Computed values

## β-Si3N4(0001) slab with 6.0 NH2 and 6.0 NH surface sites per nm², reaction N-H* + N-Mg(C5H5)* → (N)2Mg* + CpH (later ligand exchange; following N-H* + MgCp2 → N-Mg(C5H5)* + CpH; the grafted Mg is bonded to one N and two NH2 of the surface), 1.50 nm² cell
HSE06-D3(BJ)//r2SCAN+rVV10 with a ωB97M-V cluster correction results
remark: not checked against measurements
energy of reaction including desorption of the gaseous product: 1.85 eV
reaction energy to the adsorbed products, before desorption: 1.23 eV
gaseous product desorption energy: 0.61 eV

## conversion of adsorbed Ru(acac)3 into adsorbed Ru(acac)2 plus adsorbed acac on Ru(10-15) covered beforehand with 5.9 CO per nm², 1.69 nm² cell, acac: acetylacetonate
optB88-vdW//rev-vdW-DF2 results
remark: the same calculation in rev-vdW-DF2 missed its lab check on clean surfaces' barriers
forward activation barrier from the adsorbed reactant: 0.17 eV
transition-state energy relative to that on the clean surface, both referenced to the gas phase: 0.99 eV

## a free-standing (110) film of 8 cation layers cut from monoclinic (P21/c) Hf0.5Zr0.5O2, Hf and Zr in alternate planes, with 3 HCl taken up on each face per 38 Å² cell
r2SCAN+rVV10 results
remark: the same calculation in HSE06 missed its lab check; sensitive to the arrangement of H; the k-mesh can miss a band edge
ionisation energy I from bulk Ev at the face with higher E_vac: 8.89 eV
IP (bulk VBM, lower-vacuum-level side): 8.76 eV

## S-doped InN (P63mc, 2.78% of N sites substituted, 8.9×10²⁰ cm⁻³), periodic array of neutral dopants, at the undoped r2SCAN lattice, no spin-orbit coupling
LAK on r2SCAN geometries results
remark: not checked against measurements
relative band velocity at EF (doped/undoped, with the dopant-array band-folding correction): 1
spectral weight of the band crossing EF after unfolding: 98 %
sulfur admixture in the band at the Fermi energy: 0.9 %
band weight on replaced host atom (undoped, at FS): 1.6 %

## amorphous In-Zn oxide (In:Zn = 1:2), Zn atom (bonded to 4 O; 3.19 Å from the defect) at interstitial H (charge -1; as H on metal; nearest metals Zn at 1.8 Å, In at 1.9 Å, In at 2.3 Å, Zn at 2.8 Å and Zn at 3.2 Å)
LAK on r2SCAN geometries results
remark: such values missed their lab check; a learned potential made the glass; usually not the lowest form at this charge; includes a lasting rearrangement of the glass
zinc-67 quadrupolar coupling C_Q: 19.0 MHz

## m-HfO2, vacancy–Lu complex (V_O–Lu_Hf), on the O site with 3 Hf neighbours at a mean 2.08 Å, net spin 0 μB at charge +1 and 1 μB at charge 0, in a metastable form at charge 0
r2SCAN meta-GGA results
remark: such energies were too low in their lab check
vertical transition energy for radiative electron capture, initial charge state +1: 0.19 eV
vertical photoionisation energy for electron release from charge state 0: 2.66 eV

## layered hexagonal Zn0.67Mg0.33O doped with 8.33 cat% Ca, held flat, stress-free, one quasi-random Zn28Mg16Ca4O48 cell
r2SCAN+rVV10 results
volume per cation site: 22.95 Å3
axial ratio c/a: 1.253

## hydroxylated wurtzite ZnO(0001), with 5.6 bridging OH per nm², ordered monolayer of the aminosilane C16H37NSi (O-H* + R-SiMe2(NMe2) → O-SiMe2R* + HNMe2, R = dodecyl), 2.77 molecules per nm², 1 per cell
optB88-vdW on rev-vdW-DF2 geometries results
remark: this kind of calculation missed its lab check; the polar slab has an unscreened field; such changes were mostly too negative
surface-dipole contribution to the work function change on coating (vacuum-level step, no band bending): 0.78 eV